Simulation summary

ωB97M-V//r2SCAN+rVV10 run on amorphous SiO2 film surface with an areal OH density of 4.1/nm², reaction O-[C3H9Si]* + AlCl3 → O-AlCl2* + [C3H9Si]Cl at a full inhibitor layer of (dimethylamino)trimethylsilane (bound by SiMe3(NMe2) + H* → SiC3H9* + C2H7N; 2.8 per nm²), less one molecule per cell,, supercell area of 1.45 nm² (remark: not checked against measurements; one patch of a glass that a learned potential made; the slab has a lower form) finished: saddle-point energy relative to the isolated reactants = -0.07 eV, surface reaction barrier starting from the adsorbed state = 1.43 eV, ΔE_rxn (separated reactants → adsorbed products) = -0.71 eV, reaction energy from the separated reactants to the separated products = -0.55 eV
r2SCAN-D4//ωB97X-D3(BJ) run on reaction IrO2Br(g) + e⁻ → IrO2⁻(g) + Br(g) (remark: not checked against measurements) finished: thermodynamic energy threshold E_thr at 0 K = -0.17 eV
LAK on r2SCAN geometries run on amorphous In-Ga oxide (In:Ga = 1:5), O atom (bonded to 4 Ga; to 3 Ga without the defect; 3.50 Å from the defect) at an O vacancy holding one H (charge -1; as H on metal; the missing O was bonded to 3 Ga; nearest metals Ga at 1.6 Å, In at 1.8 Å, Ga at 2.1 Å, Ga at 3.1 Å and Ga at 3.4 Å) (remark: such values missed their lab check; a learned potential made the glass; metals trap two of the electrons, and in HSE06 such forms are almost never as stable as charge +1) finished: oxygen-17 quadrupolar coupling C_Q = 2.41 MHz
ωB97M-V/C-PCM//B3LYP-D4 run on aqueous reaction of HF plus H3O⁺ with BF2-OSi(OH)3 (a cluster representing borosilicate glass) that breaks the B-O bond, reactants plus 3 explicit H2O, preformed etchant complex conc. 1 M, associative mechanism (remark: this method missed its lab check) finished: free energy of the pre-reaction complex with respect to the isolated reactants at 25 °C = 31.5 kJ/mol, ΔG_TS1 referenced to the separate reactants (B–F bond making and H transfer, T = 25 °C) = 28.6 kJ/mol, ΔG for forming the first intermediate, an adduct, from the separate reactants at 25 °C = -6.1 kJ/mol, G(TS2) − G(separated reactants) for H transfer at 25 °C = -1.9 kJ/mol, free energy of intermediate 2 (an adduct) with respect to the isolated reactants at 25 °C = -6.9 kJ/mol, Gibbs energy ΔG of the post-reactive complex relative to the reactants at infinite separation (25 °C) = -11.2 kJ/mol
ωB97M-V//ωB97X-D3(BJ) run on gas-phase dissociation MoCp(OMe)2⁻ → Mo(OMe)2 + Cp⁻ (remark: not checked against measurements; a ground state's spin is unsure) finished: 0 K dissociation energy = 2.59 eV
HSE06 on r2SCAN+rVV10 geometries run on tetragonal P42/nmc Hf0.5Zr0.5O2 with Ga substituting 6.25% of the cation sites and charge-compensating vacancies on 1.56% of the O sites, in-plane lattice fixed to the polar phase's (111) plane at -2% biaxial strain, most stable orientation of this phase, one Hf15Zr15Ga2O63 special quasirandom structure (remark: not checked against measurements; the tetragonal cell is distorted, and is tetragonal only on average) finished: calculated bandgap energy (counting any defect levels) = 5.7 eV
LC-ωPBE-D3(BJ)/SMD//B3LYP-D4 run on Si–Si scission by aqueous NH4⁺/HF2⁻ in Si(OH)3-SiH3 (Si cluster model), reactants plus 3 explicit H2O, preformed etchant complex conc. 1 M, associative mechanism (remark: this method missed its lab check) finished: free energy of the pre-reaction complex with respect to the isolated reactants at 25 °C = 14.1 kJ/mol, ΔG‡(TS1) vs. separated reactants (Si–F formation, 25 °C) = 44.9 kJ/mol, ΔG for forming the first intermediate, an adduct, from the separate reactants at 25 °C = 31.1 kJ/mol, ΔG_TS2 (Si-Si breaking, T = 25 °C, relative to the free reactants) = 80.0 kJ/mol, ΔG(IM2) relative to isolated reactants (bond cleaved, new group on central atom, T = 25 °C) = 63.9 kJ/mol, ΔG‡ of TS3 for Si–F formation with H transfer at 25 °C, measured from the separated reactants = 99.4 kJ/mol
r2SCAN+rVV10 run on wurtzite GaN with 33.3% In on the cation sublattice, uniform switching path through layered-hexagonal, (0001) film, ε_biax = -2%, one quasirandom Ga32In16N48 cell (remark: this method missed its lab check; real films switch at far lower fields) finished: intrinsic switching field from the maximum slope of the energy path, forward = 49.4 MV/cm, intrinsic coercive field from max. dE/dP along the path, backward switching = 50.2 MV/cm
RPBE on rescaled r2SCAN geometries run on cubic Cu in Fm-3m, No. 225, pair of substitutional aluminum (replacing copper) and interstitial oxygen atoms, supercell of 108 sites, d_pair = 1.73 Å, no host neighbors in common, CN(O–Cu) = 3 (remark: not checked against measurements) finished: E_b (positive if bound) = 0.580 eV
optB88-vdW//rev-vdW-DF2 run on reaction MoOCl4* + SiCl3* → MoOCl3* + SiCl4* on the Si-terminated tetragonal MoSi2(112) surface (remark: this method puts whole depositions too far uphill; the surface itself rearranges) finished: ΔE of reaction with adsorbates at infinite separation = 0.19 eV
r2SCAN+rVV10 run on wurtzite AlN with Lu on 8.33% of the cation sites, stress-free, one quasi-random Al44Lu4N48 cell, single domain finished: piezoelectric tensor component e33 at fixed internal coordinates = -0.45 C/m2, e33, ionic part = 2.16 C/m2, C33 (clamped-ion) = 442 GPa
HSE06 (relaxed in HSE06) run on Cl on O's site in amorphous In-Ga-Zn oxide (In:Ga:Zn = 10:1:1), at an O site originally bonded to Ga at 1.84 Å, In at 2.04 Å, In at 2.14 Å, Fermi level at the conduction band minimum, against ½Cl2 and ½O2 (remark: a learned potential made the glass; not checked against measurements; one site in one model; the ion has left its site, so it's more like an interstitial near a neutral vacancy; includes a lasting rearrangement of the glass) finished: formation energy in charge state -1 = 2.54 eV
PBE0-D3(BJ) run on the gas-phase reaction Mn(CF3)(CO)5 → Mn(CF3)(CO)4 + CO (remark: this method missed its lab check) finished: bond dissociation enthalpy (BDE) at 298 K = 154.7 kJ/mol, ΔS_rxn at 298 K and 1 bar = 144 J/(mol K)
r2SCAN+rVV10//rev-vdW-DF2 run on reaction Ir(MeCp)(chd)* → Ir(chd)* + (MeCp)* on Ir(111) precovered with 1.2 (MeCp) per nm², 1.61 nm² cell, chd: 1,3-cyclohexadiene (remark: the same calculation in rev-vdW-DF2 missed its lab check on clean surfaces' barriers; the path may rise further; any barrier to entering the layer is left out; only an estimate, as no saddle converged) finished: transition-state energy relative to the gas-phase reactant = -0.31 eV
HSE06//r2SCAN+rVV10 run on AlN(10-10) (initially clean) + 2.2 HF(ads) per nm², cell area 0.93 nm² finished: valence band edge of the top half of the slab, referenced to the vacuum level = -7.17 eV, CBM of the slab's upper half vs. vacuum = -2.68 eV
r2SCAN-D4//ωB97X-D3(BJ) run on the gas-phase ion-pair formation e⁻ + CoO → Co⁺ + O⁻ + e⁻ (remark: not checked against measurements) finished: thermodynamic energy threshold E_thr at 0 K = 10.99 eV
rev-vdW-DF2//r2SCAN+rVV10 run on AlMe2Cl adsorbed on bare β-Si3N4(0001), intact molecule, surface coverage 0.67 nm^-2 (remark: not checked against measurements; the surface is metastable, as it has a lower form; at best metastable, as a reacted form is lower in r2SCAN+rVV10) finished: adsorption energy relative to ½ [AlMe2Cl]2 = -3.13 eV
r2SCAN+rVV10 run on slab model of the orthorhombic Pca21 HfO2 (101) surface (free-standing, 6 cation layers), polar axis along c, 3 H2O adsorbed on each surface and 1 H⁺ transferred from the positive to the negative surface per 36 Å² cell (remark: not checked against measurements; sensitive to the arrangement of H) finished: vacuum-level shift on going from the negatively to the positively polarised face = -0.19 eV, ionization potential change ΔI compared with the bare slab (bulk valence band top to vacuum level, both faces averaged) = -1.25 eV
r²SCAN run on amorphous phase of In-Ga-Zn-O with 3:1:2 cation stoichiometry, O atom (bonded to 3 Ga; 2.92 Å from the defect) at an O vacancy holding two H (charge +2; as one H on metal and a hydroxyl; the missing O was bonded to 2 In and 1 Ga; nearest metals Ga at 1.8 Å, In at 2.2 Å, In at 2.4 Å, Ga at 3.4 Å and Zn at 3.5 Å) (remark: such values missed their lab check; a learned potential made the glass) finished: oxygen-17 quadrupolar coupling C_Q = 6.14 MHz, η (EFG) = 0.28
r²SCAN run on hexagonal Ti in P6_3/mmc, No. 194, under (0001)[2-1-10] shear, all other stress components relaxed (remark: this method missed its lab check; in r2SCAN the structure is unstable, or nearly so, even before it's strained; sensitive to the electronic smearing; earlier instabilities weren't tested) finished: theoretical shear strength at the first true-stress peak = 6.21 GPa, theoretical shear strength normalised by the shear modulus = 0.118
PBEsol at r2SCAN's lattice run on zinc-blende GaP in F-43m, No. 216, P_Ga, q = +2, point group T_d (remark: further local modes may be missing) finished: mean P–P distance (defect P to 4 neighbours, 64-site cell, 1 k-point) = 2.258 Å
ωB97M(2)//PBE0-D3(BJ) run on gas-phase reaction Be(NEtMe)2 → Be(NEtMe) + NEtMe (remark: not checked against measurements) finished: bond dissociation enthalpy (BDE) at 298 K = 428.8 kJ/mol
r2SCAN-D4//ωB97X-D3(BJ) run on reaction SOCl(g) + e⁻ → SO(g) + Cl⁻(g) (remark: not checked against measurements) finished: thermodynamic energy threshold E_thr at 0 K = -1.11 eV
r²SCAN run on zinc-blende Si0.5Ge0.5 in F-43m, No. 216, Si_i, an ordered alloy, charge +2, Td symmetry, local vibrational mode: the 2nd highest of 2 found about its light atoms, mostly of atoms other than the defect's Si, 3-fold degenerate, in a phonon gap (remark: further local modes may be missing) finished: maximum single-atom fractional contribution to the kinetic energy of the mode among the 4 silicon atoms 2.48 Å from the defect's silicon atom = 0.20, fraction of the mode's kinetic energy on one Si atom 2.48 Å from the defect Si (2nd largest among 4 such atoms) = 0.18, 3rd largest fractional contribution to the kinetic energy of the mode among the 4 silicon atoms 2.48 Å from the defect's silicon atom = 0.17, 4th largest fractional contribution to the kinetic energy of the mode among the 4 silicon atoms 2.48 Å from the defect's silicon atom = 0.13, mode kinetic energy fraction on the defect Si = 0.04, fraction of the mode's kinetic energy on a Ge atom 2.85 Å from the defect's Si atom (largest fraction among 4 such atoms) = 0.03
r2SCAN+rVV10 run on hydroxylated α-Al2O3(0001), with 15.3 bridging OH per nm², band of the O-H stretch of OH bonded to two Al (one mode per cell) at the reacting site before the step O-H* + O-MoF5* → (O)2MoF4* + HF (earlier: MoF6 binds at O-H and loses F as HF), 1.4 nm² cell (remark: such values missed their lab check in r2SCAN+rVV10) finished: ν̃_harm = 3858 1/cm, anharmonic frequency (Morse estimate) = 3671 1/cm, harmonic frequency with H replaced by D = 2809 1/cm
r²SCAN run on low-density a-InGaZnO4 (ρ = 5.53 g/cm³), In atom (with a share of the trapped electrons; neighbours O at 2.13, 2.19, 2.20 and 2.31 Å; nearest metal Zn at 2.52 Å; 3.7 Å from the defect) at an O vacancy holding one H (charge -1; as H on metal; the missing O was bonded to 1 In, 2 Ga and 1 Zn; nearest metals Ga at 1.8 Å, In at 2.5 Å, Ga at 2.5 Å, Zn at 2.7 Å and Zn at 2.9 Å) (remark: a learned potential made the glass; it may ionize in a larger cell; metals trap two of the electrons, and in HSE06 such forms are almost never as stable as charge +1; includes a lasting rearrangement of the glass) finished: s-electron gain inside the atomic sphere vs. the same atom with no defect = 0.20
r2SCAN+rVV10//rev-vdW-DF2 run on BH2Cl(ads) → BH2(ads) + Cl(ads) on the Rh(211) surface (remark: not checked against measurements; the slab's lower magnetic state isn't used) finished: ΔE of reaction with adsorbates at infinite separation = -0.77 eV
r²SCAN run on hexagonal Bi2Ta3S6 in P6_3/mcm, No. 193 finished: lattice parameter along the a axis = 5.750 Å, lattice parameter c = 17.444 Å
r²SCAN run on Ag-doped Σ5 (210)[001] symmetric tilt grain boundary of bcc Mo, most favorable segregation site, 1 solute per 0.89 nm² finished: smallest Ag-Mo spacing around the Ag solute = 2.87 Å, Q_Bader(Ag solute) = -0.51 e, Voronoi volume of the Ag solute = 18.9 Å^3
r2SCAN+rVV10 run on bare Ru(0001) surface, reaction Hf(NMe2)4 → C8H23HfN4* + H* (by C-H scission; Hf(NMe2)4 = tetrakis(dimethylamido)hafnium) at a full inhibitor layer of 3-hexyne (bound by hexyne → C6H9* + ½ H2; 3.2 per nm²), supercell area of 1.57 nm² (remark: not checked against measurements) finished: saddle-point energy relative to the isolated reactants = 1.03 eV, surface reaction barrier starting from the adsorbed state = 1.91 eV, ΔE‡ shift of the TS level by the inhibitor (inhibited − uninhibited, best site on each) = 4.60 eV
RPBE run on Ru grown pseudomorphically on fcc Co(111) (remark: the same calculation in r2SCAN+rVV10 missed its lab check on wetting) finished: differential formation energy per atom of monolayer 1, unstrained bulk metal reference (wetting if negative) = 0.57 eV, layer 2 addition energy per atom, relative to the equilibrium bulk metal = 0.48 eV, layer 3 addition energy per atom, relative to the equilibrium bulk metal = 0.51 eV, change in surface free energy from the first ML at 0 K, with the metal chemical potential set to the bulk metal = 1.67 J/m^2, mean adatom binding energy in the first ML, gas-phase atom reference (positive = bound) = 5.41 eV, energy change per atom on swapping the first monolayer with the substrate's outermost layer = 0.11 eV
r²SCAN run on monoclinic ordered Sc0.125Al0.875N in Cm, No. 8, Mo_Al, ordered alloy, Wyckoff position 2a, coordinated by 4 N at an average distance of 1.91 Å (remark: the spin is unsure) finished: on-site magnetic moment of Mo in the +2 charge state, integrated over the PAW sphere = 0.81 Bohr magnetons, on-site magnetic moment of Mo in the +1 charge state, integrated over the PAW sphere = 1.60 Bohr magnetons, on-site magnetic moment of Mo in the 0 charge state, integrated over the PAW sphere = 2.16 Bohr magnetons, on-site magnetic moment of Mo in the -1 charge state, integrated over the PAW sphere = 2.60 Bohr magnetons, on-site magnetic moment of Mo in the -2 charge state, integrated over the PAW sphere = 1.83 Bohr magnetons